Computed values

r²SCAN predicts that Be on the N site (BeN) in C1 N1 [Pnnm] (1 out of 16) has a M_tot per cell of 1 μ_B and a maximum local spin moment of 0.191 μ_B.